reaction cyclo[C(CCH)CHCHCHCHCH]* → cyclo[C(CCH)CCHCHCHCH]* + H* on Mo(110) precovered with 10.7 O per nm², 1.12 nm² cell / harmonic transition-state theory on optB88-vdW//rev-vdW-DF2 (remark: the same calculation in rev-vdW-DF2 missed its lab check on clean surfaces' barriers; the layer rearranges into a higher form than its reference, and a lower one may exist; the layer rearranges into a lower form than its reference; the layer has a lower arrangement that the search missed) / log10 of the backward rate constant in s⁻¹ (300 °C, per site at unit coverages) 3.9